Calculated properties

r2SCAN-D4//ωB97X-D3(BJ) run on the gas-phase dissociation PO(OMe)2 → P(OMe)2 + O (remark: not checked against measurements) finished: bond dissociation energy at 0 K = 5.58 eV
CCSD(T)//ωB97X-D3(BJ) run on the gas-phase dissociation TaEtCl → TaCl + C2H5 (remark: not checked against measurements; a ground state's spin is unsure; spin-contaminated) finished: bond dissociation energy at 0 K = 3.14 eV
B2GP-PLYP-D3(BJ)//ωB97X-D3(BJ) run on gas-phase HfO homolysis to Hf and O (remark: not checked against measurements; includes a large, rough spin-orbit shift; an atom's spin-orbit lowering may be too small) finished: bond dissociation energy at 0 K = 8.48 eV
CCSD(T)//ωB97X-D3(BJ) run on dissociation of gaseous CHF₂CHF into CHF₂ and CHF, parent molecule: 1,2,2-trifluoroethyl radical (remark: not checked against measurements) finished: bond dissociation energy at 0 K = 3.69 eV
PBE0-D3(BJ)//ωB97X-D3(BJ) run on dissociation of gaseous RuH₂(PF₃)₃ into RuH₂(PF₃)₂ and PF₃ (remark: not checked against measurements) finished: bond dissociation energy at 0 K = 1.89 eV
B2GP-PLYP-D3(BJ)//ωB97X-D3(BJ) run on gas-phase dissociation SnMe(NMe2) → SnMe + NMe2 (remark: not checked against measurements) finished: bond dissociation energy at 0 K = 2.79 eV
r2SCAN-D4//ωB97X-D3(BJ) run on gas-phase dissociation TiMe → Ti + CH3 (remark: not checked against measurements; a ground state's spin is unsure) finished: bond dissociation energy at 0 K = 2.78 eV
CCSD(T)//ωB97X-D3(BJ) run on splitting of a free SiClBr₂I molecule into neutral SiClBr₂ and I fragments (remark: not checked against measurements) finished: bond dissociation energy at 0 K = 2.97 eV
ωB97M-V//ωB97X-D3(BJ) run on gas-phase dissociation AsEt2 → AsEt + C2H5 (remark: not checked against measurements) finished: bond dissociation energy at 0 K = 2.44 eV
r2SCAN-D4//ωB97X-D3(BJ) run on splitting of a free NbCl₅(PH₃) molecule into neutral NbCl₄(PH₃) and Cl fragments (remark: not checked against measurements) finished: bond dissociation energy at 0 K = 3.12 eV
CCSD(T)//ωB97X-D3(BJ) run on gas-phase dissociation benzotriazole → C6H4N3 (SMILES c1ccc2c(c1)[N]N=N2) + H (remark: not checked against measurements) finished: bond dissociation energy at 0 K = 4.42 eV
CCSD(T)//ωB97X-D3(BJ) run on the gas-phase dissociation SOCl2 → SOCl + Cl (remark: not checked against measurements) finished: bond dissociation energy at 0 K = 2.14 eV
ωB97M-V//ωB97X-D3(BJ) run on gas-phase dissociation Mn(MeCp)(CO) → Mn(CO) + MeCp (remark: not checked against measurements; a ligand is only loosely held, with no true bond) finished: bond dissociation energy at 0 K = 2.74 eV
ωB97M-V//ωB97X-D3(BJ) run on splitting of a free C₂F₃I molecule into neutral CF₂CI and F fragments, parent molecule: trifluoroiodoethylene (remark: not checked against measurements) finished: bond dissociation energy at 0 K = 4.96 eV
PBE0-D3(BJ)//ωB97X-D3(BJ) run on gas-phase dissociation CH2SiMe3 → CH3Si(CH2)CH3 + CH3, parent molecule: trimethylsilylmethyl radical (remark: not checked against measurements) finished: bond dissociation energy at 0 K = 2.36 eV
PBE0-D3(BJ)//ωB97X-D3(BJ) run on dissociation of gaseous AlCl₂(OCH₂CF₃) into AlCl₂ and OCH₂CF₃ (remark: not checked against measurements) finished: bond dissociation energy at 0 K = 4.73 eV